| Crystal | Space group | Theory | Remark | Result | experiment |
|---|---|---|---|---|---|
| zirconia | Pca2$_1$ | DFT-PBE | doubtful: it includes the strain energy of another functional's geometry | formation enthalpy -3.43 eV/atom | ZrO2 (baddeleyite, P21/c): formation enthalpy -1097.5 kJ/mol (298 K) |
| H4 Na1 Rb3 | Pmmm | DFT-PBE | without LO-TO splitting | highest-frequency Γ mode without LO–TO splitting 781 cm-1 | - |